Crystal & Case & Method & Remark & Effective co-ordination number of cation layer 1, counting inwards from the face whose vacuum level is higher & Effective co-ordination number of cation layer 2, counting inwards from the face whose vacuum level is higher & Effective co-ordination number of cation layer 3, counting inwards from the face whose vacuum level is higher & Effective co-ordination number of cation layer 4, counting inwards from the face whose vacuum level is higher & Effective co-ordination number of cation layer 5, counting inwards from the face whose vacuum level is higher & Effective co-ordination number of cation layer 6, counting inwards from the face whose vacuum level is higher \\
\hline
free-standing ZrO2 slab (parent phase: tetragonal P42/nmc, orientation: (100), cation layers: 8) & 3 adsorbed HF per face per 37 Å² surface unit cell, indices based on a 3.6 × 3.6 × 5.2 Å unit cell & r²SCAN+rVV10 & not checked against measurements; it may have no barrier to the lower form; sensitive to the arrangement of H; only metastable & 5.7 & 6.9 & 6.9 & 6.8 & 6.4 & 6.4 \\
a free-standing (001) film of 6 cation layers cut from antipolar orthorhombic (Pbca) HfO2 & indexed on a 10.0 × 5.2 × 5.0 Å cell, with 2 H2O taken up on each face per 52 Å² cell & r²SCAN+rVV10 & not checked against measurements; sensitive to the arrangement of H & 6.2 & 6.8 & 6.8 & 6.8 & 6.8 & 6.2 \\